Calculated properties

Compound	Space group	Functional	Result	measured
HgGa2S2	P-3m1	r²SCAN+rVV10	mass per unit volume 6.01 g cm⁻³; E_hull (compound itself excluded from the hull) 7 meV per atom; cohesive energy (E_coh) 3.20 eV atom⁻¹; D(EF) 0.07 per eV per atom	-
Ba2RuNbO6	I41/amd	r2SCAN meta-GGA	mass per unit volume 7.00 g cm⁻³; E_hull (compound itself excluded from the hull) 30 meV per atom; cohesive energy (E_coh) 6.06 eV atom⁻¹; D(EF) 0.17 per eV per atom	-
In3Al2N5	R3m	r2SCAN meta-GGA	mass per unit volume 5.78 g cm⁻³; E_hull (compound itself excluded from the hull) 126 meV per atom; cohesive energy (E_coh) 4.42 eV atom⁻¹	-
TlPbOF	Pbcm	r²SCAN+rVV10	mass per unit volume 9.34 g cm⁻³; cohesive energy (E_coh) 3.87 eV atom⁻¹	-
BiZn2Mn2AlTe4	R3m	r²SCAN+rVV10	mass per unit volume 5.47 g cm⁻³; E_hull (compound itself excluded from the hull) 59 meV per atom; cohesive energy (E_coh) 3.07 eV atom⁻¹	-
CeY2H6	I4/mmm	r2SCAN meta-GGA	mass per unit volume 4.76 g cm⁻³; E_hull (compound itself excluded from the hull) 5 meV per atom; cohesive energy (E_coh) 3.67 eV atom⁻¹; D(EF) 0.36 per eV per atom	-
Pt2GaB2	P-1	r2SCAN meta-GGA	mass per unit volume 13.26 g cm⁻³; E_hull (compound itself excluded from the hull) 181 meV per atom; cohesive energy (E_coh) 5.51 eV atom⁻¹; D(EF) 0.28 per eV per atom	-
Mg4Si2O7(NH2)(OH)	Cm	r²SCAN+rVV10	mass per unit volume 2.15 g cm⁻³; E_hull (compound itself excluded from the hull) 101 meV per atom; cohesive energy (E_coh) 5.27 eV atom⁻¹	-
Ti6CuGa	P4/mmm	r2SCAN meta-GGA	mass per unit volume 5.46 g cm⁻³; E_hull (compound itself excluded from the hull) 19 meV per atom; cohesive energy (E_coh) 4.55 eV atom⁻¹; D(EF) 0.78 per eV per atom	-
MgAlGeN3	P21	r2SCAN meta-GGA	mass per unit volume 4.07 g cm⁻³; E_hull (compound itself excluded from the hull) 3 meV per atom; cohesive energy (E_coh) 4.95 eV atom⁻¹	-
TiTcO4	P21212	r²SCAN+U	mass per unit volume 5.48 g cm⁻³; E_hull (compound itself excluded from the hull) 23 meV per atom	-
SnSb2Se3S	P21/m	r²SCAN+rVV10	mass per unit volume 5.47 g cm⁻³; E_hull (compound itself excluded from the hull) 21 meV per atom; cohesive energy (E_coh) 3.23 eV atom⁻¹	-
LaHfCoSi	Amm2	r2SCAN meta-GGA	mass per unit volume 8.00 g cm⁻³; E_hull (compound itself excluded from the hull) 116 meV per atom; cohesive energy (E_coh) 5.44 eV atom⁻¹; D(EF) 0.62 per eV per atom	-
NiAs-type TiSe	P63/mmc	r2SCAN meta-GGA	mass per unit volume 5.83 g cm⁻³; cohesive energy (E_coh) 4.85 eV atom⁻¹; D(EF) 0.565 per eV per atom	-
Be6In5Al7Si6N24	P1	r2SCAN meta-GGA	mass per unit volume 4.48 g cm⁻³; E_hull (compound itself excluded from the hull) 55 meV per atom; cohesive energy (E_coh) 5.37 eV atom⁻¹	-
In2Se3	P-3m1	r²SCAN+rVV10	mass per unit volume 5.99 g cm⁻³; E_hull (compound itself excluded from the hull) 20 meV per atom; cohesive energy (E_coh) 3.33 eV atom⁻¹	In2Se3 (P63/mmc): density = 5.67 g/cm³; In2Se3 (phase not stated): cohesive energy = 3.05 eV per atom (heats of formation)